Computed values

Q: What does r²SCAN+rVV10 give for tetragonal Ti<sub>2</sub>Pt<sub>2</sub>BeSi (P4mm) (nonmagnetic calculation)?
A: The mean atomic volume is 15 Å3/atom.